{"compound": "InNiLa", "space_group": "P31m, No. 157", "system": "Mg replacing In, substituted fraction x = 1/9", "method": "r2SCAN+SOC", "remark": "doubtful: it includes the strain energy of another functional's geometry", "substitution energy [eV]": 0.78}